{"formula": "PtPd₅", "sg": "C2/m", "case": "neutral Nᵢ, 36-atom supercell, Pt-rich conditions", "xc": "PET-OMat-S (machine-learned potential)", "defect formation energy [eV]": 1.28}
{"formula": "Be2HgZnTeSe3", "sg": "Cm", "xc": "r2SCAN", "formation enthalpy [eV atom⁻¹]": -0.54}
{"formula": "Ba2Au5Ag5", "sg": "Pmmm", "case": "neutral Ag vacancy (next to 3 Ag and 5 Au), 24-atom cell", "xc": "r2SCAN", "average outward displacement of the defect's nearest neighbors [angstrom]": -0.002, "maximum host-atom displacement [angstrom]": 0.057}
{"formula": "stannite-type Cu₂ZnGeS₄", "case": "Cl_S, 5% Cl substitution", "xc": "r2SCAN+rVV10", "total spin magnetic moment of the cell [μB]": 1, "maximum site-projected spin moment [μB]": 0.195}
{"formula": "Ga₄P₃Sb", "sg": "P3m1", "case": "neutral V_P (site 1 of 3), supercell of 32 atoms", "xc": "r2SCAN", "remark": "doubtful: the moment doesn't fit the electron count, so bands are partly filled on this k-mesh", "computed occupied-unoccupied gap [eV]": 0.000}
{"formula": "PdNiCu2", "sg": "R-3m", "case": "(10-10) surface, 4.5 Å film", "xc": "PBEsol", "surface energy σ [J m-2]": 1.99}
{"formula": "Rh₅Ge₇", "sg": "I4mm", "xc": "r2SCAN+SOC", "density of states within about 0.4 eV of the Fermi energy [states/eV per atom]": 0.396}
{"formula": "MnFeS₃ (110)", "sg": "P2₁/m", "case": "11.2 Å thick", "xc": "PBEsol", "remark": "doubtful", "density of states within about 0.2 eV of the Fermi energy [states/eV per atom]": 0.696, "spin polarisation near the Fermi level [%]": 1.31, "maximum site-projected spin moment [μB]": 2.828}
{"formula": "Fe₆In₂SnPb₃", "sg": "Imm2", "xc": "HSE06", "remark": "not the ground state", "density of states within about 0.4 eV of the Fermi energy [states/eV per atom]": 0.365, "spin polarisation near the Fermi level [%]": -18.54, "maximum site-projected spin moment [μB]": 3.069, "excess enthalpy over a mechanical mixture of P6/mmm Fe₃InSn₂ and P6/mmm Fe₃InPb₂ [meV atom⁻¹]": 3.858}
{"formula": "AuGa₂", "sg": "I4/mmm", "case": "-1% biaxial strain in the (001) plane", "xc": "SCAN+rVV10", "density of states within about 0.4 eV of the Fermi energy [states/eV per atom]": 0.269}
{"formula": "GaAl₆P₄As₃", "sg": "Imm2", "case": "Si_P (site 2 of 2), sublattice concentration 1/8", "xc": "r2SCAN-L", "remark": "doubtful: the run may have ended in a false, metastable or unconverged electronic or spin state", "total spin magnetic moment of the cell [μB]": 0.261, "maximum site-projected spin moment [μB]": 0.038}
{"formula": "Cd₅Se₄Te (100)", "sg": "I4̄", "case": "19.5 Å thick", "xc": "LDA", "remark": "doubtful: it includes the strain energy of another functional's geometry", "surface energy σ [J m-2]": 0.69}